{"compound": "amorphous SiO2 with 4.1 OH per nm²", "system": "reaction O-H* + RuCpEt(CO)2 → O-RuEt(CO)2* + CpH (RuCpEt(CO)2 = dicarbonyl(cyclopentadienyl)(ethyl)ruthenium) at a full inhibitor layer of (dimethylamino)trimethylsilane (bound by SiMe3(NMe2) + H* → SiC3H9* + C2H7N; 2.8 per nm²), 1.45 nm² cell, gas at 10 Pa", "method": "transition-state theory on r2SCAN+rVV10", "remark": "not checked against measurements; one patch of a glass that a learned potential made; the separated products may be too high; the slab has a lower form; with estimated vibrations", "Arrhenius desorption energy E_des of the gaseous product, T = 250 °C [eV]": 0.55, "base-10 logarithm of the Arrhenius A factor for release of the gaseous product from the surface, in s⁻¹, at 250 °C": 16.6, "lg(k_des/s⁻¹) for gaseous product desorption, T = 250 °C": 11.3}
{"compound": "amorphous HfO2 with 6.7 OH/nm²", "system": "reaction OH* + Hhfac → hfac* + H2O (Hhfac = hexafluoroacetylacetone (enol)), 1.19 nm² surface unit cell, gas-phase pressure of 10 Pa", "method": "transition-state theory on rev-vdW-DF2//r2SCAN+rVV10", "remark": "not checked against measurements; one patch of a glass that a learned potential made; other bonds change too; with estimated vibrations", "Arrhenius desorption energy E_des of the gaseous product, T = 250 °C [eV]": 1.64, "lg(k_des/s⁻¹) for gaseous product desorption, T = 250 °C": -0.7}
{"compound": "β-Si3N4(0001) with 6.0 OH and 6.0 NH per nm²", "system": "reaction O-H* + HfI4 → O-HfI3* + HI, 1.50 nm² cell, gas at 10 Pa", "method": "transition-state theory on optB88-vdW//r2SCAN+rVV10", "remark": "not checked against measurements; the slab has a lower form", "Arrhenius desorption energy E_des of the gaseous product, T = 250 °C [eV]": 0.38, "lg(k_des/s⁻¹) for gaseous product desorption, T = 250 °C": 11.0}
{"compound": "amorphous Al2O3 with 7.2 OH/nm²", "system": "reaction OH* + OctPO3H2 → C8H18O3P* + H2O (OctPO3H2 = octylphosphonic acid), 2.22 nm² surface unit cell, gas-phase pressure of 10 Pa", "method": "transition-state theory on optB88-vdW//r2SCAN+rVV10", "remark": "not checked against measurements; one patch of a glass that a learned potential made; other bonds change too; the path is probably at a poor site; the slab has a lower form; with estimated vibrations", "Arrhenius desorption energy E_des of the gaseous product, T = 250 °C [eV]": 0.51, "lg(k_des/s⁻¹) for gaseous product desorption, T = 250 °C": 12.9}